First-principles data

| Crystal | Space group | Case | Theory | Remark | a_iso(¹¹⁹Sn) [MHz] | ¹¹⁹Sn dipolar hyperfine coupling T (A∥ = a_iso + 2T) [MHz] |
|---|---|---|---|---|---|---|
| rutile SnO2 | P4_2/mnm | Tc on the Sn site, charge 0, spin 3/2, about D2h symmetry, nucleus: Sn with 6 O at 2.06 to 2.07 Å, 3.71 Å from the atom with the most spin, mean of 4 alike, the higher in isotropic coupling's size of 2 such | PBEsol on HSE06 geometries | the isotropic part lacks core polarization | -52.0 | -1.50 |